r2SCAN meta-GGA gives the (10$\bar{1}$7) Nb$_{4}$SnBa$_{6}$O$_{18}$ surface [R$\bar{3}$m, rhombohedral] (terminated by a half layer of O, with NbO$_{2}$, 2 O and Nb beneath, from the bulk band edges) an electron affinity of 1.90 eV.
HSE06 hybrid DFT predicts that the (101) AlInCu$_{2}$Te$_{4}$ surface [I$\bar{4}$, tetragonal] (Cu-terminated, with Te and Cu beneath, from the bulk band edges) has an electron affinity of 3.71 eV.